Simulation summary

## CaAgIn [Pnma]
r2SCAN meta-GGA results
CIELAB lightness L*: 85
CIELAB a*: -2
b* coordinate in CIELAB colour space: 0.00
C*: 2

## La4Pd12Ge [Im-3m]
r2SCAN meta-GGA results
CIELAB lightness L*: 73
CIELAB a*: -1
b* coordinate in CIELAB colour space: -3
C*: 3

## MnFeNi6 [P4/mmm]
r2SCAN meta-GGA results
CIELAB lightness L*: 84
CIELAB a*: 1
b* coordinate in CIELAB colour space: -1
C*: 2

## Zr9In2Sn [P4/mmm]
r2SCAN meta-GGA results
CIELAB lightness L*: 79
CIELAB a*: 0.00
b* coordinate in CIELAB colour space: 2
C*: 2

## MgCuAu6 [P4/mmm]
r2SCAN meta-GGA results
CIELAB lightness L*: 82
CIELAB a*: 18
b* coordinate in CIELAB colour space: 12
C*: 22

## Rh2ZrGa [I4/mmm]
r2SCAN meta-GGA results
CIELAB lightness L*: 75
CIELAB a*: -2
b* coordinate in CIELAB colour space: 0.00
C*: 2

## Sc2Pt4GeSi [Amm2]
r2SCAN meta-GGA results
CIELAB lightness L*: 76
CIELAB a*: 0.00
b* coordinate in CIELAB colour space: -2
C*: 2

## LaAu2Zn [Pnma]
r2SCAN meta-GGA results
CIELAB lightness L*: 81
CIELAB a*: -2
b* coordinate in CIELAB colour space: 6
C*: 6

## BaAgGa2 [R-3m]
r2SCAN meta-GGA results
CIELAB lightness L*: 72
CIELAB a*: 2
b* coordinate in CIELAB colour space: 4
C*: 4

## NbIr [P21/m]
r2SCAN meta-GGA results
CIELAB lightness L*: 78
CIELAB a*: 0.00
b* coordinate in CIELAB colour space: -1
C*: 1

## YMg2Pd4Zn [R-3m]
r2SCAN meta-GGA results
CIELAB lightness L*: 81
CIELAB a*: 1
b* coordinate in CIELAB colour space: 15
C*: 15

## LaAu6Zn6 [Immm]
r2SCAN meta-GGA results
CIELAB lightness L*: 87
CIELAB a*: -2
b* coordinate in CIELAB colour space: 5
C*: 5

## Ca2Rh3ZnGe4 [P-4m2]
r2SCAN meta-GGA results
CIELAB lightness L*: 78
CIELAB a*: 4
b* coordinate in CIELAB colour space: 9
C*: 10

## Sc6SiSe5 [C2/m]
r2SCAN meta-GGA results
CIELAB lightness L*: 58
CIELAB a*: -7
b* coordinate in CIELAB colour space: -4
C*: 8

## Ca8RhZn2 [C2/m]
r2SCAN meta-GGA results
CIELAB lightness L*: 80
CIELAB a*: 0.00
b* coordinate in CIELAB colour space: 4
C*: 4

## LaRhSi [P4/nmm]
r2SCAN meta-GGA results
CIELAB lightness L*: 73
CIELAB a*: 0.00
b* coordinate in CIELAB colour space: -2
C*: 2